PbGa2Br2Cl2 (No. 12); r2SCAN+rVV10; average Bader volume of Pb: 24.2 Å^3; average Bader volume of Ga: 23.5 Å^3; average Bader volume of Br: 38.3 Å^3; average Bader volume of Cl: 31.1 Å^3
Sc3AgS (No. 62); r2SCAN; average Bader volume of Sc: 14.1 Å^3; average Bader volume of Ag: 35.7 Å^3; average Bader volume of S: 24.7 Å^3
Ag6ScF12 (R-3); r2SCAN; average Bader volume of Ag: 17.5 Å^3; average Bader volume of Sc: 8.1 Å^3; average Bader volume of F: 13.8 Å^3
BaAu6Ge3 (R3); r2SCAN; average Bader volume of Ba: 24.8 Å^3; average Bader volume of Au: 24.2 Å^3; average Bader volume of Ge: 17.2 Å^3
Cs2NaYAt6 (No. 225); r2SCAN+rVV10; average Bader volume of Cs: 45.8 Å^3; average Bader volume of Na: 9.6 Å^3; average Bader volume of Y: 16.3 Å^3; average Bader volume of At: 60.2 Å^3
SrNi2Zn2 (No. 139); r2SCAN; average Bader volume of Sr: 17.7 Å^3; average Bader volume of Ni: 18.1 Å^3; average Bader volume of Zn: 16.4 Å^3
La4NiGe (C2/c); r2SCAN; average Bader volume of La: 30.0 Å^3; average Bader volume of Ni: 23.4 Å^3; average Bader volume of Ge: 34.9 Å^3
Ba2Co(BO3)2 (No. 12); r2SCAN+U; average Bader volume of Ba: 23.1 Å^3; average Bader volume of Co: 9.9 Å^3; average Bader volume of B: 1.6 Å^3; average Bader volume of O: 14.6 Å^3
Mg2CuAu4In (No. 166); r2SCAN; average Bader volume of Mg: 5.5 Å^3; average Bader volume of Cu: 12.3 Å^3; average Bader volume of Au: 24.3 Å^3; average Bader volume of In: 17.3 Å^3
Y8Zn2Ga (No. 12); r2SCAN; average Bader volume of Y: 22.9 Å^3; average Bader volume of Zn: 37.9 Å^3; average Bader volume of Ga: 42.4 Å^3
Ba2SrSn2Sb4 (C2/m); r2SCAN+rVV10; average Bader volume of Ba: 30.6 Å^3; average Bader volume of Sr: 21.1 Å^3; average Bader volume of Sn: 29.6 Å^3; average Bader volume of Sb: 43.9 Å^3
MnTiWO6 (No. 163); r2SCAN+U; average Bader volume of Mn: 10.2 Å^3; average Bader volume of Ti: 6.8 Å^3; average Bader volume of W: 8.5 Å^3; average Bader volume of O: 12.9 Å^3
ordered Hf0.5Zr0.5Nb (No. 35); r2SCAN; average Bader volume of Hf: 21.7 Å^3; average Bader volume of Zr: 20.2 Å^3; average Bader volume of Nb: 19.7 Å^3
Y4SiSbSe2 (No. 10); r2SCAN+rVV10; average Bader volume of Y: 16.2 Å^3; average Bader volume of Si: 34.8 Å^3; average Bader volume of Sb: 38.9 Å^3; average Bader volume of Se: 33.4 Å^3
K2FeO4 (Pnma); r2SCAN+U; average Bader volume of K: 18.9 Å^3; average Bader volume of Fe: 7.4 Å^3; average Bader volume of O: 17.1 Å^3
Rb2AuBr (No. 63); r2SCAN+rVV10; average Bader volume of Rb: 29.6 Å^3; average Bader volume of Au: 42.3 Å^3; average Bader volume of Br: 48.1 Å^3